DFT results

formula, space group, theory, gap slope with pressure [meV/GPa], calculated gap slope with log volume [eV], calculated least direct gap slope with log volume [eV], log moment slope with log volume, hydrostatic bulk modulus [GPa]
Rb2TcF6, P-3m1, r²SCAN, -14.8, 0.43, 0.32, 0.01, 29.4
Cu2MnSnSe2S2, "C2, no. 5", r²SCAN, 30.1, -1.99, -1.99, 0.10, 66.1